DFT results

## GaSiTe [P63mc]
the RPA on parting layers (on PBEsol's orbitals, with r2SCAN+D4's spacing and relaxation) results
exfoliation energy in the random phase approximation: 14.0 meV/Å²

## FeSn2(CN)6 [P-3]
the RPA on parting layers (on PBEsol's orbitals, with r2SCAN+rVV10's spacing and relaxation) results
exfoliation energy in the random phase approximation: 21.3 meV/Å²

## Na2H4TeO6 [C2/m]
the RPA on parting layers (on PBEsol's orbitals, with r2SCAN+rVV10's spacing and relaxation) results
exfoliation energy in the random phase approximation: 37.6 meV/Å²

## BiCu2SbS4 [Pmn21]
the RPA on parting layers (on PBEsol's orbitals, with r2SCAN+D4's spacing and relaxation) results
exfoliation energy in the random phase approximation: 58.2 meV/Å²

## LiSbS2 [C2/m]
the RPA on parting layers (on PBEsol's orbitals, with r2SCAN+D4's spacing and relaxation) results
exfoliation energy in the random phase approximation: 47.8 meV/Å²

## Na2Ge(OH)6 [R-3]
the RPA on parting layers (on PBEsol's orbitals, with r2SCAN+rVV10's spacing and relaxation) results
exfoliation energy in the random phase approximation: 16.5 meV/Å²

## Tl2O [P63/mmc]
the RPA on parting layers (on PBEsol's orbitals, with r2SCAN+rVV10's spacing and relaxation) results
exfoliation energy in the random phase approximation: 19.9 meV/Å²

## Bi2Ge2S5 [P-3m1]
the RPA on parting layers (on PBEsol's orbitals, with r2SCAN+rVV10's spacing and relaxation) results
exfoliation energy in the random phase approximation: 17.6 meV/Å²

## Sc2Ge2S5 [P-3m1]
the RPA on parting layers (on PBEsol's orbitals, with r2SCAN+rVV10's spacing and relaxation) results
exfoliation energy in the random phase approximation: 14.6 meV/Å²